DFT results

orthorhombic SrGaAlTe₂S₂ [Pnc2]
functional: DFT-PBEsol
K0: 27 GPa

Zr3Co6AlIn2 [Immm]
functional: DFT-PBEsol
K0: 171 GPa

monoclinic Na₃AlAsP [C2/m]
functional: PET-OMAD-S+D3(BJ) (machine-learned potential)
remark: doubtful: it relaxed to a cell whose proportions differ from the given one's by over 8%
K0: 28 GPa

rhombohedral AlCoF₆ [R3̄]
functional: MACE-MPA-0 (machine-learned potential)
K0: 45 GPa

tetragonal Zr₅Co₄Cu [P4/mmm]
functional: PET-OMat-S (machine-learned potential)
K0: 127 GPa

hexagonal Ga₄Se₃S [P6₃mc]
functional: HSE06+D3(BJ)
K0: 38 GPa

orthorhombic TaNbNi [Ima2]
functional: MACE-MPA-0 (machine-learned potential)
K0: 214 GPa

tetragonal YRuRhAs₂ [I4̄m2]
functional: PET-MAD-S 1.6 (machine-learned potential)
K0: 125 GPa

hexagonal InGaO₃ [P6₃/mmc]
functional: DFT-PBEsol
K0: 186 GPa

tetragonal AlNbO₄ [I4₁md]
functional: MACE-MPA-0 (machine-learned potential)
K0: 195 GPa

Sr2LuWO6 [C2/m]
functional: DFT-PBEsol
K0: 156 GPa

trigonal MgHg₂Zn₃Te₆ [P3m1]
functional: DFT-PBEsol
K0: 44 GPa

hexagonal TiCoGe [P6₃/mmc]
functional: DFT-PBEsol
K0: 183 GPa

trigonal Sn₂GeSSe₅ [P3m1]
functional: PET-MAD-S 1.6+D3(BJ) (machine-learned potential)
K0: 38 GPa

YLuH4 [P4/mmm], 1 + 1 superlattice
functional: MACE-MPA-0 (machine-learned potential)
K0: 96 GPa

rhombohedral LaScCS [R3m]
functional: PET-OMat-S (machine-learned potential)
K0: 96 GPa